Calculated properties

Formula & Symmetry & System & Method & Remark & Result \\
\hline
Co4Ti3Mn & Im-3m & - & DFT (PBEsol) & - & total magnetic moment per atom 0.77 Bohr magnetons per atom \\
Ba1 In2 O4 & P2_1/m & - & DFT (r2SCAN) & - & average electronic part of the relative permittivity 3.923; n∞ (orientational average) 1.981 \\
Ba2 Sb1 & Fm-3m & - & rSCAN & - & cell volume per atom 47.2 Å3/atom \\
As2 Cd1 Cs1 K2 Rb1 & R3m & - & DFT (PBEsol) & - & CBM effective mass 0.26 m₀ \\
Br1 Cl3 Pd1 Tl2 & Amm2 & - & DFT (r2SCAN) & without LO-TO splitting & highest Γ-point phonon frequency 313 cm⁻¹ \\
Ag1 Co1 Se2 & I-42d & - & DFT-LDA & - & total magnetic moment per atom 0.00 Bohr magnetons per atom \\
Cd3 Pt1 & C2/m & - & N12 & - & formation energy from the elements -0.17 eV per atom \\
Ag3 S3 Ta1 Te1 & R3m & - & PET-MAD-S 1.6 (machine-learned potential) & - & minimum optical phonon frequency ω_min at the Γ point (imaginary modes negative) 29.67 cm⁻¹; direction-averaged lattice contribution to the thermal conductivity at 300 K 0.768 W/(m·K); phonon thermal conductivity κph in the plane normal to c at 300 K 0.792 W/(m·K); lattice thermal conductivity parallel to c (300 K) 0.718 W/(m·K); κl,avg (300 K, no isotope scattering) 0.768 W/(m·K) \\
Ag1 Lu2 O1 P2 & C2/m & - & AM05 & - & electronic density of states near the Fermi level (within about 0.4 eV) 0.076 states/eV per atom \\
strontium orthostannate & P2_1/m & - & DFT (PBEsol) & - & formation energy from the elements -2.28 eV per atom \\
Ga2 In1 Se1 Te2 & Cm & -1.5% biaxial strain in the (001) plane & r2SCAN+D3(BJ) & without LO-TO splitting & highest Γ-point phonon frequency 284 cm⁻¹ \\
Be4 S5 Zn1 & R3m & - & DFT (PBEsol) & - & static εr 7.7 \\